DFT results

1. ZrMoSe4 (Cm): r²SCAN+D3(BJ) density 6.212 g/cc, nearest-neighbor distance averaged over all atoms 2.575 Å, a-axis lattice constant 12.91 Å, unit cell dimension b 3.473 Å, unit-cell parameter c 6.090 Å, ∠(a, c) of the conventional cell 100.0 degrees